PBE+D3(BJ) run on magnesium dichloride, two-dimensional (2D) nanosheet finished: electron affinity χ = 2.17 eV
r²SCAN+D3(BJ) run on WSTe, sheet, two layers, parallel, S over W (remark: doubtful) finished: electron affinity χ = 3.08 eV